Simulation summary

Formula & Space group & Method & Theoretical min. direct gap [eV] & VBM quasiparticle weight Z & Renormalisation factor Z at the conduction-band minimum & Theoretical E_g^SOC [eV] & Theoretical direct band gap with SOC [eV] \\
\hline
Ba2Bi2O7 & Imma & GW (G0W0 from r²SCAN) & 1.90 & 0.70 & 0.76 & 1.68 & 1.93 \\